With PBEsol + Boltzmann transport, we obtain for Os2Al3-type Ru2Al3(110) with a thin melt-quenched SiO2 cap (layer of 39 atoms per nm², mean of 2 samples, 155 Å² surface cell) (remark: the same calculation in r2SCAN missed its lab check on pure metals; a learned potential made the layer) a complement of the specularity parameter, 1 - p (0 for specular scattering) of 0.827, a (ρ_film − ρ_0)·t/2 for a thick film with two identical surfaces, averaged over current directions of 40.95 μΩ cm nm, a (ρ_film − ρ_0)·t/2 for a thick film with two identical surfaces, j ∥ [1-10] of 27.46 μΩ cm nm and a (ρ_film − ρ_0)·t/2 for a thick film with two identical surfaces, j ∥ [001] of 54.44 μΩ cm nm.
With LAK + Boltzmann transport, we obtain for Os2Al3-structured Ru2Al3(110) with 1 Cl adatom/cell (155 Å² surface cell) (remark: the same calculation in r2SCAN missed its lab check on pure metals) a complement of the specularity parameter, 1 - p (0 for specular scattering) of 0.536, a (ρ_film − ρ_0)·t/2 for a thick film with two identical surfaces, averaged over current directions of 27.49 μΩ cm nm, a (ρ_film − ρ_0)·t/2 for a thick film with two identical surfaces, j ∥ [1-10] of 17.71 μΩ cm nm, a (ρ_film − ρ_0)·t/2 for a thick film with two identical surfaces, j ∥ [001] of 37.28 μΩ cm nm, a defect cross-section for diffuse scattering of 20.0 Å² and an excess ρ·t over the clean surface for a normalized defect density of 1 nm⁻² of 10.27 μΩ cm nm.
Calculations on C54 TiSi2(001) with a flat, clean surface (157 Å² surface cell, with a the shortest axis and c the longest) with LAK + Boltzmann transport (remark: the same calculation in r2SCAN missed its lab check on pure metals; the bare face reconstructs in this cell) yield a complement of the specularity parameter, 1 - p (0 for specular scattering) of 0.267, a (ρ_film − ρ_0)·t/2 for a thick film with two identical surfaces, averaged over current directions of 4.37 μΩ cm nm, a (ρ_film − ρ_0)·t/2 for a thick film with two identical surfaces, j ∥ [100] of 2.47 μΩ cm nm, a (ρ_film − ρ_0)·t/2 for a thick film with two identical surfaces, j ∥ [010] of 6.32 μΩ cm nm, a diffuse fraction (1 − p) for the unrelaxed atomic positions, 0 for mirror-like reflection of 0.092 and a resistivity increase due to surface scattering times film thickness, per surface, for thick films with specularity set to zero of 16.36 μΩ cm nm.
Calculations on fcc Al(111) with one surface Al vacancy per cell (111 Å² surface cell) with PBEsol + Boltzmann transport (remark: the same calculation in r2SCAN missed its lab check) yield a complement of the specularity parameter, 1 - p (0 for specular scattering) of 0.626, a (ρ_film − ρ_0)·t/2 for a thick film with two identical surfaces of 5.59 μΩ cm nm, a defect cross-section for diffuse scattering of 15.1 Å² and an excess ρ·t over the clean surface for a normalized defect density of 1 nm⁻² of 1.35 μΩ cm nm.
Calculations on bcc Mo(110) capped with a thin melt-quenched SiC layer (layer of 45 atoms per nm², mean of 2 samples, 112 Å² surface cell) with PBEsol + Boltzmann transport (remark: the same calculation in r2SCAN missed its lab check; a learned potential made the layer) yield a complement of the specularity parameter, 1 - p (0 for specular scattering) of 0.759, a (ρ_film − ρ_0)·t/2 for a thick film with two identical surfaces, averaged over current directions of 7.78 μΩ cm nm, a (ρ_film − ρ_0)·t/2 for a thick film with two identical surfaces, j ∥ [001] of 9.06 μΩ cm nm and a (ρ_film − ρ_0)·t/2 for a thick film with two identical surfaces, j ∥ [1-10] of 6.47 μΩ cm nm.
With PBEsol with spin–orbit coupling + Boltzmann transport, we obtain for P21/m AuAl(010) with one adsorbed O atom per cell (160 Å² surface cell, cell with β = 92°) (remark: the same calculation in r2SCAN missed its lab check on pure metals; includes a change of the whole surface's reconstruction; a wider cell would probably scatter more) a complement of the specularity parameter, 1 - p (0 for specular scattering) of 0.421, a (ρ_film − ρ_0)·t/2 for a thick film with two identical surfaces, averaged over current directions of 8.82 μΩ cm nm, a (ρ_film − ρ_0)·t/2 for a thick film with two identical surfaces, j ∥ [100] of 11.14 μΩ cm nm, an added resistivity times thickness per surface of a thick film (current perpendicular to [100]) of 6.51 μΩ cm nm, a defect cross-section for diffuse scattering of 31.7 Å² and an excess ρ·t over the clean surface for a normalized defect density of 1 nm⁻² of 6.64 μΩ cm nm.
With r2SCAN + Boltzmann transport, we obtain for MnP-structured PdSi(010) with 1 H adatom/cell (137 Å² surface cell) (remark: this method missed its lab check on pure metals) a complement of the specularity parameter, 1 - p (0 for specular scattering) of 0.636, a (ρ_film − ρ_0)·t/2 for a thick film with two identical surfaces, averaged over current directions of 14.62 μΩ cm nm, a (ρ_film − ρ_0)·t/2 for a thick film with two identical surfaces, j ∥ [100] of 12.09 μΩ cm nm, a (ρ_film − ρ_0)·t/2 for a thick film with two identical surfaces, j ∥ [001] of 17.15 μΩ cm nm, a defect cross-section for diffuse scattering of 25.7 Å² and an excess ρ·t over the clean surface for a normalized defect density of 1 nm⁻² of 5.92 μΩ cm nm.
Calculations on bcc W(110) with a single Ta adatom per supercell (114 Å² surface cell) with PBEsol with spin–orbit coupling + Boltzmann transport (remark: the same calculation in r2SCAN missed its lab check) yield a complement of the specularity parameter, 1 - p (0 for specular scattering) of 0.424, a (ρ_film − ρ_0)·t/2 for a thick film with two identical surfaces, averaged over current directions of 6.69 μΩ cm nm, a (ρ_film − ρ_0)·t/2 for a thick film with two identical surfaces, j ∥ [001] of 8.10 μΩ cm nm, a (ρ_film − ρ_0)·t/2 for a thick film with two identical surfaces, j ∥ [1-10] of 5.27 μΩ cm nm, a defect cross-section for diffuse scattering of 40.6 Å² and an excess ρ·t over the clean surface for a normalized defect density of 1 nm⁻² of 6.40 μΩ cm nm.
Calculations on Al-terminated L12 Al3Sc(100) with a flat, clean surface (134 Å² surface cell) with LAK + Boltzmann transport (remark: the same calculation in r2SCAN missed its lab check on pure metals) yield a complement of the specularity parameter, 1 - p (0 for specular scattering) of 0.018, a (ρ_film − ρ_0)·t/2 for a thick film with two identical surfaces of 0.49 μΩ cm nm, a diffuse fraction (1 − p) for the unrelaxed atomic positions, 0 for mirror-like reflection of 0.021 and a resistivity increase due to surface scattering times film thickness, per surface, for thick films with specularity set to zero of 26.88 μΩ cm nm.
With LAK + Boltzmann transport, we obtain for bcc Mo(100) roughened by 0.75 monolayer of its own atoms on random lattice sites (mean of 2 samples, 159 Å² surface cell) (remark: the same calculation in r2SCAN missed its lab check; the bare face reconstructs in this cell) a complement of the specularity parameter, 1 - p (0 for specular scattering) of 0.838 and a (ρ_film − ρ_0)·t/2 for a thick film with two identical surfaces of 11.27 μΩ cm nm.
With PBEsol + Boltzmann transport, we obtain for CsCl-type RuAl(110) with one adsorbed Al atom per cell (101 Å² surface cell) (remark: the same calculation in r2SCAN missed its lab check on pure metals) a complement of the specularity parameter, 1 - p (0 for specular scattering) of 0.549, a (ρ_film − ρ_0)·t/2 for a thick film with two identical surfaces, averaged over current directions of 5.97 μΩ cm nm, a (ρ_film − ρ_0)·t/2 for a thick film with two identical surfaces, j ∥ [001] of 2.33 μΩ cm nm, a (ρ_film − ρ_0)·t/2 for a thick film with two identical surfaces, j ∥ [1-10] of 9.62 μΩ cm nm, a defect cross-section for diffuse scattering of 13.1 Å² and an excess ρ·t over the clean surface for a normalized defect density of 1 nm⁻² of 1.42 μΩ cm nm.
Calculations on fcc Cu(111) with 12.4 O atoms per nm², deposited at random and annealed (mean of 2 samples, 89 Å² surface cell) with PBEsol + Boltzmann transport (remark: the same calculation in r2SCAN missed its lab check; some of the deposited atoms didn't stay) yield a complement of the specularity parameter, 1 - p (0 for specular scattering) of 0.754 and a (ρ_film − ρ_0)·t/2 for a thick film with two identical surfaces of 8.71 μΩ cm nm.
With LAK + Boltzmann transport, we obtain for Al-terminated θ-CuAl2(110) roughened by 0.75 monolayer of its own atoms on random lattice sites (mean of 2 samples, cut with its top layer 1.35 Å above the next (Al) layer, termination variant 1, 163 Å² surface cell) (remark: the same calculation in r2SCAN missed its lab check on pure metals) a complement of the specularity parameter, 1 - p (0 for specular scattering) of 0.872, a (ρ_film − ρ_0)·t/2 for a thick film with two identical surfaces, averaged over current directions of 11.72 μΩ cm nm, a (ρ_film − ρ_0)·t/2 for a thick film with two identical surfaces, j ∥ [001] of 10.95 μΩ cm nm and a (ρ_film − ρ_0)·t/2 for a thick film with two identical surfaces, j ∥ [1-10] of 12.49 μΩ cm nm.
With LAK + Boltzmann transport, we obtain for Pmmn Cu3Al(100) with one adsorbed Cl atom per cell (92 Å² surface cell, with the a axis shorter than b) (remark: the same calculation in r2SCAN missed its lab check on pure metals) a complement of the specularity parameter, 1 - p (0 for specular scattering) of 0.316, a (ρ_film − ρ_0)·t/2 for a thick film with two identical surfaces, averaged over current directions of 5.57 μΩ cm nm, a (ρ_film − ρ_0)·t/2 for a thick film with two identical surfaces, j ∥ [001] of 4.75 μΩ cm nm, a (ρ_film − ρ_0)·t/2 for a thick film with two identical surfaces, j ∥ [010] of 6.40 μΩ cm nm, a defect cross-section for diffuse scattering of 19.5 Å² and an excess ρ·t over the clean surface for a normalized defect density of 1 nm⁻² of 3.44 μΩ cm nm.
Calculations on O adatom on fcc Rh(100), one per surface cell (116 Å² surface cell) with LAK + Boltzmann transport (remark: the same calculation in r2SCAN missed its lab check) yield a complement of the specularity parameter, 1 - p (0 for specular scattering) of 0.603, a (ρ_film − ρ_0)·t/2 for a thick film with two identical surfaces of 3.98 μΩ cm nm, a defect cross-section for diffuse scattering of 18.9 Å² and an excess ρ·t over the clean surface for a normalized defect density of 1 nm⁻² of 1.25 μΩ cm nm.
Calculations on clean, atomically flat CsCl-type RhAl(110) surface (100 Å² surface cell) with LAK + Boltzmann transport (remark: the same calculation in r2SCAN missed its lab check on pure metals) yield a complement of the specularity parameter, 1 - p (0 for specular scattering) of 0.100, a (ρ_film − ρ_0)·t/2 for a thick film with two identical surfaces, averaged over current directions of 2.92 μΩ cm nm, a (ρ_film − ρ_0)·t/2 for a thick film with two identical surfaces, j ∥ [001] of 1.62 μΩ cm nm, a (ρ_film − ρ_0)·t/2 for a thick film with two identical surfaces, j ∥ [1-10] of 4.43 μΩ cm nm, a diffuse fraction (1 − p) for the unrelaxed atomic positions, 0 for mirror-like reflection of 0.094 and a resistivity increase due to surface scattering times film thickness, per surface, for thick films with specularity set to zero of 29.29 μΩ cm nm.